Computed values

With DFT-PBE, we obtain for Na2WO4 (Fd-3m) (compare: elements) a PBE band gap of 4.96 eV.